Simulation summary

DFT-r2SCAN run on face-centered cubic Zr finished: bulk modulus = 90 GPa; vs measured: Zr (P63/mmc): bulk modulus = 94.7 GPa (300 K, isothermal)
PET-MAD-S 1.6 (machine-learned potential) run on rhombohedral Zr5Si2C3 [R-3m], on the lattice of Zr5Ga2C3 finished: bulk modulus = 134 GPa